First-principles data

r²SCAN predicts that BaGePd (P2₁3) has a λ_dip (reflectance) of 430 nm and a reflectance at the dip of 48 %.
r²SCAN gives La3Ni2Al3 (Cmcm) a reflectance (λ = 450 nm) of 56 %, a reflectance (λ = 550 nm) of 58 %, a reflectance (λ = 633 nm) of 59 % and a reflectance (λ = 650 nm) of 59 %.